{"formula": "C5H4O4", "sg": "Cmcm", "xc": "r²SCAN+rVV10", "closest C–H contact distance [Å]": 1.08, "closest C–O contact distance [Å]": 1.20, "closest C–C contact distance [Å]": 1.45}
{"formula": "CaCr2O4", "sg": "Pnma", "xc": "r²SCAN+U", "E_above_hull [meV per atom]": 0.0, "crystallographic density D_x [g/cc]": 4.82, "experiment": "density 4.87 g/cm³ (β)"}
{"formula": "WC-type molybdenum monocarbide", "xc": "DFT (r2SCAN)", "resistivity temperature coefficient α at room temperature [% per K]": 0.54, "volume resistivity at 77 K [micro-ohm cm]": 0.33, "8 nm wire resistivity at room temperature along the best of three axes [micro-ohm cm]": 22, "current-weighted MFP at room temperature [nm]": 23, "Drude momentum relaxation time at room temperature [fs]": 33, "Wiedemann–Franz electronic thermal conductivity at room temperature [W m-1 K-1]": 87}
{"formula": "filled skutterudite CeRu₄As₁₂", "case": "temp. 300 K", "xc": "DFT (r2SCAN)", "cutoff frequency for 50% of the phonon heat transport in 100 nm grains [cm-1]": 101, "cutoff frequency for 90% of the phonon heat transport in 100 nm grains [cm-1]": 200}
{"formula": "BaGeN2", "sg": "Cmce", "case": "electrons", "xc": "HSE06 + spin-orbit coupling", "thermopower S with 1e+18 carriers/cm³ at 900 K [μV K⁻¹]": -541, "thermopower S with 1e+19 carriers/cm³ at 900 K [μV K⁻¹]": -347, "thermopower S with 1e+20 carriers/cm³ at 900 K [μV K⁻¹]": -184, "thermopower S with 1e+21 carriers/cm³ at 900 K [μV K⁻¹]": -112}
{"formula": "monoclinic HfZr₂Pd₄As₄", "sg": "Pm", "case": "free holes", "xc": "r²SCAN + spin-orbit coupling", "remark": "The undoped crystal's own electrons and holes change the coefficient by 10 μV/K or more up to 10²⁰ per cm³ at 300 K, up to 10²¹ at 600 K and up to 10²¹ at 900 K, and the second set's often at heavier doping and lower temperature too. Those values, of which some even have their sign reversed, hang on the overlap, and on giving electrons and holes the same relaxation time. r2SCAN can close a real gap. HSE06 gives these bands no gap", "thermopower S with 1e+18 carriers/cm³ at 600 K [μV K⁻¹]": 2, "thermopower S with 1e+19 carriers/cm³ at 600 K [μV K⁻¹]": 3, "thermopower S with 1e+20 carriers/cm³ at 600 K [μV K⁻¹]": 9, "thermopower S with 1e+21 carriers/cm³ at 600 K [μV K⁻¹]": 42}
{"formula": "hexagonal BaHfSi₃O₉", "sg": "P6̄c2", "xc": "DFT (r2SCAN)", "remark": "without LO-TO splitting", "top zone-centre optical mode [cm-1]": 1127}
{"formula": "trigonal SrMnSbO₆", "sg": "P312", "case": "temp. 600 K", "xc": "r²SCAN+U", "a-axis phonon thermal conductivity κ_ph [W m-1 K-1]": 1.7, "κ_lat (b axis) [W m-1 K-1]": 1.7, "lattice part of the thermal conductivity along c [W m-1 K-1]": 1.3}
{"formula": "SrCaSn2Te4", "sg": "P2/m", "case": "at 300 K", "xc": "r²SCAN+rVV10", "a-axis phonon thermal conductivity κ_ph [W m-1 K-1]": 1.5, "κ_lat (b axis) [W m-1 K-1]": 1.5, "lattice part of the thermal conductivity along c [W m-1 K-1]": 1.4}
{"formula": "orthorhombic RuBr₃ (ruthenium tribromide)", "sg": "Pmmn", "case": "free holes", "xc": "r²SCAN + spin-orbit coupling", "remark": "The undoped crystal's own electrons and holes change the coefficient by 10 μV/K or more up to 10²⁰ per cm³ at 300 K, up to 10²¹ at 600 K and up to 10²¹ at 900 K, and the second set's often at heavier doping and lower temperature too. Those values, of which some even have their sign reversed, hang on the gap, and on giving electrons and holes the same relaxation time. r2SCAN usually makes a gap too narrow. HSE06 gives these bands a gap of 1.11 eV; The holes are so heavy that they may hop rather than move in bands, which the calculation assumes", "thermopower S with 1e+18 carriers/cm³ at room temperature [μV K⁻¹]": -180, "thermopower S with 1e+19 carriers/cm³ at room temperature [μV K⁻¹]": -112, "thermopower S with 1e+20 carriers/cm³ at room temperature [μV K⁻¹]": 270, "thermopower S with 1e+21 carriers/cm³ at room temperature [μV K⁻¹]": 172}
{"formula": "monoclinic La₂AlN₃", "sg": "C2/c", "xc": "DFT (r2SCAN)", "closest Al–N contact distance [Å]": 1.85, "closest La–N contact distance [Å]": 2.49}
{"formula": "rhombohedral Al₂CO (aluminium monoxycarbide)", "sg": "R3̄m", "case": "conduction electrons", "xc": "HSE06 + spin-orbit coupling", "thermopower S with 1e+18 carriers/cm³ at 900 K [μV K⁻¹]": -491, "thermopower S with 1e+19 carriers/cm³ at 900 K [μV K⁻¹]": -296, "thermopower S with 1e+20 carriers/cm³ at 900 K [μV K⁻¹]": -123}